Task: estimate the HSE03 result for Zr4Ta4SiGe3 (space group Amm2).
Answer: volume 18.5 Å³ per atom